Task: estimate the r2SCAN result for trigonal Ti$_2$MgN [P$\bar{3}$m1].
Answer: density 3.81 g/cm³, energy above competing phases 85 meV/atom, cohesive energy 4.97 eV/atom and states at Fermi level 0.47 per eV per atom